DFT results

crystal & functional & result \\
\hline
Cmcm TaB(001) on P-4m2 InGaSb2(100) [zincblende (110)] & r²SCAN+rVV10 & minimum interfacial distance 2.09 Å; interface dipole potential step ΔV -1.07 eV \\
tantalum disulfide/6H-SiC(000-1) & DFT-r2SCAN & interfacial energy γ 1.58 J m⁻² \\